DFT results

With PET-OMat-S (machine-learned potential), we obtain for CrWSi$_3$C$_5$ (P3m1) (remark: without LO-TO splitting) a highest zone-center phonon frequency of 794 cm⁻¹.
With PET-OMat-S (machine-learned potential), we obtain for CaGaSbS (R3m) (remark: without LO-TO splitting) a highest zone-center phonon frequency of 281 cm⁻¹.
Calculations on Ta$_7$Ge (I4/mmm) with PET-OMat-S (machine-learned potential) (remark: without LO-TO splitting) yield a highest zone-center phonon frequency of 174 cm⁻¹.
Calculations on Ru$_8$Ge (I4/mmm) with SevenNet-l3i5 (machine-learned potential) (remark: without LO-TO splitting) yield a highest zone-center phonon frequency of 231 cm⁻¹.
With PET-OMAD-S (machine-learned potential), we obtain for Mg$_4$CdS$_2$Se$_3$ (Imm2) (remark: without LO-TO splitting) a highest zone-center phonon frequency of 354 cm⁻¹.
Calculations on IrFe$_5$ (P4/mmm) with MACE-MPA-0 (machine-learned potential) (remark: without LO-TO splitting) yield a highest zone-center phonon frequency of 262 cm⁻¹.
Calculations on AlGa3Te6 (R-3) with MACE-MPA-0 (machine-learned potential) (remark: without LO-TO splitting) yield a highest zone-center phonon frequency of 220 cm⁻¹.
Calculations on SnU (R$\bar{3}$m) (ε_[0001] = +1.6%, uniaxial) with r²SCAN (remark: doubtful; without LO-TO splitting) yield a highest zone-center phonon frequency of 138 cm⁻¹.
Calculations on Bi$_4$AgPd$_3$Sr$_2$ (P$\bar{4}$m2) with GGA-PBEsol (remark: without LO-TO splitting) yield a highest zone-center phonon frequency of 166 cm⁻¹.
With GGA-PBEsol, we obtain for SnIn$_2$ (Fm$\bar{3}$m) (remark: doubtful: differences from other cells or methods may come from unequal k-meshes, smearings or other settings; without LO-TO splitting) a highest zone-center phonon frequency of 106 cm⁻¹.
With PET-MAD-S 1.6 (machine-learned potential), we obtain for Ag5Zn3 (P4/mmm) (remark: without LO-TO splitting) a highest zone-center phonon frequency of 170 cm⁻¹.
Calculations on Nb$_5$LaK$_2$O$_{15}$ (P4/mbm) ((001) in-plane biaxial strain of -3.6%) with r²SCAN (remark: without LO-TO splitting) yield a highest zone-center phonon frequency of 996 cm⁻¹.
Calculations on Al$_3$AuZr$_2$ (R$\bar{3}$m) with PET-OMat-S (machine-learned potential) (remark: without LO-TO splitting) yield a highest zone-center phonon frequency of 449 cm⁻¹.
Calculations on C$_{16}$H$_6$N$_4$O$_4$ (P2$_1$) (pressurized to 4.5 GPa) with rVV10 (remark: doubtful: the cell isn't fully relaxed; without LO-TO splitting) yield a highest zone-center phonon frequency of 3274 cm⁻¹.
With MACE-MPA-0 (machine-learned potential), we obtain for RbMg4P3 (R-3m) (remark: without LO-TO splitting) a highest zone-center phonon frequency of 383 cm⁻¹.
With SevenNet-0+D3(BJ) (machine-learned potential), we obtain for SrGa2AsPO7 (R3) (remark: without LO-TO splitting) a highest zone-center phonon frequency of 887 cm⁻¹.